First-principles data

aniline adsorbed on bare TiN(100), adsorbed without dissociation, 0.86/nm² by vdW-DF2 -> length of the shortest adsorbate-to-surface N-Ti bond 2.44 Å
NH adsorbed on the clean anatase TiO$_{2}$(101) surface, adsorbed without dissociation, 0.86/nm² by r2SCAN+rVV10 (remark: a bond of the surface opens) -> length of the shortest adsorbate-to-surface N-Ti bond 2.02 Å, length of the shortest adsorbate-to-surface N-O bond 1.40 Å, largest Δr(N–H) upon adsorption -0.017 Å